Computed values

compound & symmetry & case & expt. & functional & remark & result \\
\hline
laitakarite (Bi₄Se₃) & - & In_Bi defect (6-fold site), 1-in-16 replacement & - & r²SCAN+D3(BJ) & - & a-axis length 4.246 Å; average bond length at the dopant site (6 nearest neighbors) 2.851 Å; atomic volume change ΔΩ/Ω0 -0.979 % \\
CaGa4 & I4/mmm & (100) surface, 10.8 Å film & - & DFT (LDA) & doubtful: it includes the strain energy of another functional's geometry & specific surface energy 0.8 J m⁻² \\
W₄Ta₇Mo₅ intermetallic & P4̄3m & - & - & MS-PBEl & - & ΔHf -0.1 eV/atom \\
KGeH₃ (potassium germyl) & P2₁/m & - & - & DFT-r2SCAN & - & CBM effective mass 0.61 m_e \\
TiTa₈ intermetallic & I4/mmm & (100) surface plane, 9.8 Å thick film & - & DFT-HSE06 & doubtful: it includes the strain energy of another functional's geometry & specific surface energy 2.6 J m⁻² \\
UB₂O₆ (uranyl metaborate) & - & sheet & - & BEEF-vdW & - & VBM depth below vacuum 8.3 eV \\
(101)-oriented MnK₂Cl₄Br₂ surface & I4/mmm & 11.3 Å thick film & - & vdW-DF-C09 & - & largest local magnetic moment (spin contribution) 2.949 μB \\
Ni₂Ge (dinickel germanide) & P6₃/mmc & Al_Ni defect (14-fold site), 8.33% Al-doped & - & WC & - & density of states within about 0.4 eV of the Fermi energy 0.489 states/eV per atom \\
Au₃Cu₃Ga intermetallic & P6₃/m & (0001) surface plane, 6.7 Å thick film & - & DFT-r2SCAN & - & average nearest-neighbour interatomic distance 2.601 Å; film thickness (nucleus to nucleus) 4.716 Å; shortest nearest-neighbor distance 2.556 Å \\
LaCoNiGa5 & Imm2 & - & - & r²SCAN+rVV10 & - & ΔHf -0.5 eV/atom \\
TiCr2 & Fd-3m & Ta substituting for Ti, 1 in 8 & - & DFT-r2SCAN & - & substitution energy -0.3 eV \\
Ca₂ScPd₃As₄ (calcium scandium palladium arsenide) & P4̄m2 & neutral V_As defect (site 2 of 3), 40-site supercell & - & r²SCAN+SOC & - & density of states within about 0.4 eV of the Fermi energy 0.337 states/eV per atom \\
ScPd14Zn & P4/mmm & neutral Pd vacancy (site 4 of 5), 32-atom cell & - & DFT-PBEsol & - & density of states within about 0.4 eV of the Fermi energy 1.089 states/eV per atom \\
LiNbO3-type zinc metatitanate & R3c & Mn_Zn defect, 12.5% Mn-doped & undoped ZnTiO3 (R-3): band gap 3.1 eV & DFT-HSE06 & - & calculated largest gap near EF 3.111 eV; calculated energy separation between the highest filled and lowest empty states 3.111 eV; total magnetic moment per cell 5 μB; largest local magnetic moment (spin contribution) 4.521 μB \\
Y₈GeSe₃S₃ & R3̄m & neutral Cᵢ defect, 30-site supercell, all Δμ = 0 relative to the elemental phases & - & r²SCAN+SOC & doubtful: it includes the strain energy of another functional's geometry & formation enthalpy -1.3 eV \\
KHgTlTe (potassium mercury thallium telluride) & F4̄3m & As_Te defect, 1-in-8 replacement & - & DFT-r2SCAN & - & a-axis length 8.119 Å; average bond length at the dopant site (8 nearest neighbors) 3.396 Å; atomic volume change ΔΩ/Ω0 -2.015 % \\
Ni₆AuAg₃In₂ intermetallic & P3m1 & neutral V_Ag defect (site 2 of 3), 36-site supercell & - & DFT (LDA) & - & density of states within about 0.4 eV of the Fermi energy 1.190 states/eV per atom \\
NiTeO₄ & P2₁/c & - & - & PBEsol+DMFT & - & max. long-lived d moment (PM state) 1.858 μB; max. d-shell μ_inst 1.900 μB \\
Pt₄Cu₅ intermetallic & I4/mmm & (100) surface plane, 15.8 Å thick film & - & DFT-r2SCAN & - & density of states within about 0.2 eV of the Fermi energy 0.721 states/eV per atom \\
SnGe₅Si₂ & Pmm2 & neutral V_Ge defect (next to 3 Ge and 1 Si), 32-site supercell & - & LAK & - & calculated energy separation between the highest filled and lowest empty states 0.000 eV \\
NbCo₃Ni₃Al intermetallic & Amm2 & neutral V_Co defect (site 2 of 2), 32-site supercell & - & vdW-DF & - & density of states within about 0.4 eV of the Fermi energy 1.036 states/eV per atom; spin polarization near the Fermi level -31.43 %; total magnetic moment per cell 8.614 μB; largest local magnetic moment (spin contribution) 0.823 μB \\
LaY₃O₆ (lanthanum yttrium oxide) & R3 & Hf_La defect, 1-in-4 replacement & - & r²SCAN+D3(BJ) & - & total magnetic moment per cell 1 μB; largest local magnetic moment (spin contribution) 0.158 μB \\
(112̄0)-oriented Ge₂Si₇C surface & R3m & 7.5 Å thick film & - & DFT-HSE06 & - & calculated energy band gap 0.0 eV \\
CoRhCu₂Al₄ intermetallic & Cmm2 & - & - & DFT-HSE06 & doubtful: it includes the strain energy of another functional's geometry & ΔH_mix relative to RhCuAl₂ (Cmme) and CoCuAl₂ (Cmme) 9.144 meV atom⁻¹ \\
La₂Ir₂Pt₂P₃ (lanthanum iridium platinum phosphide) & I4̄m2 & - & - & DFT-r2SCAN & - & density of states within about 0.4 eV of the Fermi energy 0.357 states/eV per atom \\
(010)-oriented AlCuSSe surface & Cc & 11.5 Å thick film & - & DFT-r2SCAN & - & VBM depth below vacuum 5.6 eV \\
TiV₂Mo intermetallic & - & (110) film, approximately 9 Å thick, with Zr on the outermost Ti sites & - & DFT-HSE06 & - & calculated energy band gap 0.0 eV \\
Ti₂Fe₃Sb₂ (titanium iron antimonide) & R3m & (112̄0) surface plane, 4.2 Å thick film & - & DFT-HSE06 & - & calculated energy band gap 0.6 eV \\
Nb₂RuIr₉ intermetallic & P4/mmm & - & - & DFT-HSE06 & - & density of states within about 0.4 eV of the Fermi energy 0.508 states/eV per atom \\
In₂Cu₂Ni₂TiHf & P4̄m2 & Tl_In defect (site 1 of 2), 1-in-8 replacement & - & DFT (LDA) & doubtful: it includes the strain energy of another functional's geometry & substitution energy 0.9 eV \\
PtAl4Si & P4/mmm & Ga substituting for Si, 1 in 4 & - & WC & - & density of states within about 0.4 eV of the Fermi energy 0.291 states/eV per atom \\
MgScNi intermetallic & P4/mmm & neutral V_Ni defect, 24-site supercell, all Δμ = 0 relative to the elemental phases & - & DFT-r2SCAN & - & formation enthalpy 1.2 eV \\